At the rev-vdW-DF2 level, CHCHCH(a) → CHCHC(a) + H(a) on the Al-terminated (100) face of NiAl (remark: this method missed its lab check) shows a transition-state energy relative to the adsorbed reactant of 2.05 eV.
According to optB88-vdW//rev-vdW-DF2, the reaction TiF4* → TiF3* + F* on Al-terminated γ-TiAl(110) precovered with 3.7 CH3CH(CH2)CH3 per nm² (1.37 nm² of surface per periodic cell) (remark: the same calculation in rev-vdW-DF2 missed its lab check on clean surfaces' barriers; the surface itself rearranges; may include a further rebuilding of the surface) has a transition-state energy relative to the adsorbed reactant of 0.86 eV and a coverage-induced shift of the transition-state energy from its clean-surface value, both relative to the gas phase of 0.40 eV.